Simulation summary

Q: What does DFT-r2SCAN give for Ba2SrTi3O9 (Cm, #8) (ε_biax = +1% in the (001) plane)?
A: The distance from Sr to its farthest first-shell neighbor is 2.982 Å.

Q: What does DFT-PBE give for BaSrTi2O6 (Cm) (+3% biaxial strain in the (001) plane)?
A: The distance from Sr to its farthest first-shell neighbor is 3.231 Å and the relative change in the (001) interplanar spacing is -2.924 %.

Task: estimate the DFT-PBEsol result for Sr2CuO3 (Immm, #71) (ε_biax = +1.5% in the (001) plane).
Answer: distance from Sr to its farthest first-shell neighbor 2.666 Å and relative change in the (001) interplanar spacing -0.887 %

Q: What does DFT-PBEsol give for BaSrRu2O6 (Amm2)?
A: The distance from Sr to its farthest first-shell neighbor is 2.593 Å.

Q: What does DFT-PBE give for ordered SrBiO2Br0.5Cl0.5 (Amm2, #38)?
A: The distance from Sr to its farthest first-shell neighbor is 2.506 Å.